clean (110) surface of RuAl, C atom (bonded to 3 H and Ga, and to Ru of the surface; one of 2 alike) of intact adsorbed GaMe3, coverage 1.00 per nm² by RPBE ΔSCF on r2SCAN+rVV10 geometries (remark: its lab check passed, but had no case like this; at best metastable, as a reacted form is lower) => E_B(C 1s) (E_F = 0, calibrated to one experimental line) 283.39 eV
two-atom system of uncharged Na and Co in free space, lowest electronic state found, relative to the separate atoms by scalar-relativistic CCSD(T) (remark: not checked against measurements) => pair interaction energy at an interatomic distance of 1.1 Å 30.13 eV, pair interaction energy at an interatomic distance of 1.2 Å 19.08 eV, pair interaction energy at an interatomic distance of 1.3 Å 12.43 eV, pair interaction energy at an interatomic distance of 1.4 Å 7.960 eV, pair interaction energy at an interatomic distance of 1.5 Å 5.148 eV, pair interaction energy at an interatomic distance of 1.6 Å 3.314 eV
amorphous InGaZnO4, O atom (bonded to 2 In and 2 Ga; 3.97 Å from the defect) at an O vacancy (charge +2; the missing O was bonded to 2 In and 1 Zn; nearest metals Zn at 2.1 Å, In at 2.2 Å, In at 2.4 Å, Ga at 3.1 Å and Ga at 3.4 Å) by LAK on r2SCAN geometries (remark: such values missed their lab check; a learned potential made the glass) => ¹⁷O quadrupole coupling constant (C_Q) -3.18 MHz
R_h^h-stacked bilayer WS2 (AbA AbA), at -1% biaxial strain, sites lettered from the bottom, anions in capitals by LDA (remark: not checked against measurements) => stacking energy relative to AbA BcB 61.00 meV per unit cell, interlayer separation measured between the facing planes of atoms 3.673 Å